DFT results

r2SCAN+rVV10 gives tetrakis(dimethylamido)hafnium adsorbed on a full inhibitor layer of butyltrihydroxysilane (bound by Si(nBu)(OH)3 + H* → SiC4H11O2* + H2O; 2.8 per nm²) on amorphous SiO2 with 4.1 OH/nm² (1.45 nm² of surface per supercell) (remark: one patch of a glass that a learned potential made; the slab has a lower form) a shortest distance from the molecule's N to an inhibitor's Si of 1.96 Å, a shortest distance from the molecule's Hf to an inhibitor's O of 2.19 Å, a height of the precursor's Hf above the undisturbed layer's top heavy atom of -0.2 Å and a net Bader charge of the adsorbed molecule of 0.02 e.